Calculated properties

| Compound | Case | Theory | Remark | Result |
|---|---|---|---|---|
| (2×1)-reconstructed Si(100) surface with each dimer atom capped by a single H | etch step (*Si)2(*SiH)SiH + H(g) → (*Si)2SiH2 + *SiH• (H• breaking the Si-Si dimer bond; biaxially strained by -2%), A$_{cell}$ = 1.14 nm² | r2SCAN+rVV10 | - | shift in the cell's outward dipole moment in the adsorbed-product state, referenced to the surface before the step 0.00 e Å |
| SiO$_2$ (amorphous, F coverage 4.1 nm⁻²) | etch step (*O)2SiF2 + HF(g) + HF(g) → (*O)SiF3 + *OH + HF(g) (HF breaking the Si-O back bond, with a second HF as the proton's relay), Si center, neighbors before reaction F (1.56 Å), F (1.58 Å), O (1.60 Å) and O (1.61 Å), scission of the 1.61 Å bond, 1.45 nm² cell | r2SCAN+rVV10 | one patch of a glass that a learned potential made; one site of one small amorphous model; the surface is metastable, as it has a lower form | dipole change Δμ per cell along the outward surface normal (TS minus starting surface) 0.06 e Å; outward surface dipole change per cell from before to after the step, with any gas-phase product removed 0.10 e Å |